Computed values

Task: estimate the MACE-MPA-0 (machine-learned potential) result for P_Al^{0} (next to 4 P) in Al5GaP3Sb3 (space group #25) (24-atom cell, chemical potentials of the pure elements).
Answer: defect formation energy 2.63 eV

Task: estimate the HSE result for Cu3AsS4 (space group #215).
Answer: density of states within about 0.4 eV of the Fermi level 0.145 states/eV per atom

Task: estimate the GGA-PBEsol result for AgPt4 (space group #12).
Answer: density of states within about 0.2 eV of the Fermi level 1.402 states/eV per atom

Task: estimate the optPBE-vdW result for the CoMgO3 (0001) surface (space group #148) (18.0 Å thick layer).
Answer: work function 7.11 eV